Computed values

| compound | system | theory | remark | log10 of the net rate per site in s⁻¹, ignoring competing reactions (150 °C) | log10 of the net rate per site in s⁻¹, ignoring competing reactions (250 °C) | log10 of the net rate per site in s⁻¹, ignoring competing reactions (350 °C) |
|---|---|---|---|---|---|---|
| a-SiO₂ (4.1 OH/nm²) | reaction O-H* + Hf(NMe2)4 → O-Hf(NMe2)3* + HNMe2 (Hf(NMe2)4 = tetrakis(dimethylamido)hafnium) at a full inhibitor layer of pivalic acid (bound by tBuCOOH + OH* → C5H9O2* + H2O; 2.8 per nm²), 1.45 nm² supercell, gas pressure 10 Pa | transition-state theory on ωB97M-V//r²SCAN+rVV10 | not checked against measurements; an unconfirmed saddle; one patch of a glass that a learned potential made; the slab has a lower form; with estimated vibrations | -2.3 | -3.3 | -3.9 |